First-principles data

Q: What does r2SCAN+U give for Ni2HfSnO6 (space group #146)?
A: The mean atomic volume is 11.1 Å^3/atom.

Q: What does r2SCAN+rVV10 give for C12H14N10O (space group #2)?
A: The mean atomic volume is 9.2 Å^3/atom.

Q: What does r2SCAN give for Ni3InN (space group #221)?
A: The mean atomic volume is 11.3 Å^3/atom.

Task: estimate the r2SCAN result for Mn2NiZnN (space group P4/mmm).
Answer: mean atomic volume 11.6 Å^3/atom

Q: What does r2SCAN give for Hf4CN (space group #74)?
A: The mean atomic volume is 15.9 Å^3/atom.

Q: What does r2SCAN give for ScNiAs (space group #62)?
A: The mean atomic volume is 15.2 Å^3/atom.

Q: What does r2SCAN give for LaIrPt (space group #74)?
A: The mean atomic volume is 19.4 Å^3/atom.

Q: What does r2SCAN+rVV10 give for MgIn6Bi2 (space group #15)?
A: The mean atomic volume is 27.1 Å^3/atom.